First-principles data

Q: What does DFT-r2SCAN give for tetragonal PaGaSe₄ (space group P4/nbm, tetragonal)?
A: The electronic permittivity by r2SCAN is 10.37.

Task: estimate the DFT-r2SCAN result for tetragonal ZnMg₁₅S₁₆ (space group P4̄2m, tetragonal).
Answer: electronic permittivity by r2SCAN 3.85